hybrid DFT (HSE06) predicts that C-site Bi in 3C-SiC (F-43m) (defect charge of +1) has a diagonal element of the isotropic on-site force-constant matrix of Bi of 27.7 eV/Å².